| formula | symmetry | observed | functional | result |
|---|---|---|---|---|
| Pt2SBr2 | P6222 | - | GGA-PBE | theoretical smallest direct gap 0.67 eV |
| CsVTeO6 | #46 | - | r2SCAN+U | magnetization M 0.00 μB per atom |
| NpGa6 | #125 | - | GGA-PBE | heat of formation -0.11 eV/atom |
| K3MnFeS4 | #1 | - | HSE | magnetization M 0.00 μB per atom |
| Ni2MnI2 | #164 | - | HSE | theoretical bandgap 1.35 eV |
| ScNiP | P63/mmc | - | DFT-LDA | V/N 14.0 Å^3/atom |
| K2SeBr6 | #225 | - | HSE | theoretical bandgap 2.46 eV |
| alpha-HgI2 | - | band gap 2.1 eV (tetragonal (red), single crystal) | HSE | theoretical bandgap 1.94 eV |
| Ba2Ca(BO3)2 | #12 | - | r2SCAN+rVV10 | shear modulus 38 GPa; Young's modulus (Y) 100 GPa |
| Al3CrO6 | #167 | - | r2SCAN+U | V/N 8.8 Å^3/atom |
| Li2Nb3Tc3Te6 | #174 | - | r2SCAN+rVV10 | magnetization M 0.00 μB per atom |
| RbNb3O6 | #189 | - | GGA-PBE | ρ 4.59 g/cm3; energy above the lowest-energy combination of other phases 37 meV/atom; atomization energy per atom 6.44 eV/atom; density of states at the Fermi energy 0.34 per eV per atom |
| BiMg2AlO6 | R3 | - | PBEsol, quasi-harmonic to first order | orientationally averaged linear TEC α at T = 300 K (GGA-PBEsol) 8.2 10⁻⁶/K; PBEsol mean coefficient of linear thermal expansion (CLTE) between 300 and 1000 K 10.2 10⁻⁶/K; GGA-PBEsol mean Grüneisen coefficient at 300 K 1.32; PBEsol thermal pressure coefficient at 300 K 3.84 MPa/K |
| Eu2SiO4 | #4 | - | GGA-PBE | heat of formation -2.88 eV/atom |
| Cu2MgCo3O8 | R-3m | - | r²SCAN | heat of formation -1.36 eV/atom |
| KHg2Cl3 | P4/nmm | - | r2SCAN+rVV10 | magnetization M 0.00 μB per atom |